Simulation summary

LiBeBO3 (P-1) was studied in r²SCAN, where its shear modulus μ equals 54.0 GPa, its Young's modulus equals 138 GPa, its Poisson ratio equals 0.28, its crystal density equals 2.46 g/cm³, its bulk modulus equals 86.8 GPa and its universal anisotropy equals 3.5.